Computed values

Crystal & Space group & Case & Theory & Result & experiment \\
\hline
CaF$_{2}$ (calcium fluoride) & Fm-3m & (001) in-plane biaxial strain of -3%, no out-of-plane cell relaxation & PBEsol & lowest Γ-point phonon frequency excluding acoustic modes (imaginary reported as negative) 295.2 cm^-1; ⟨ε$_{∞}$⟩ 2.356 & unstrained CaF2 (Fm-3m): electronic permittivity 2.05 \\
Li2SmNd & Fm-3m & - & PET-OMat-S (machine-learned potential) & lowest Γ-point phonon frequency excluding acoustic modes (imaginary reported as negative) 90.56 cm^-1 & - \\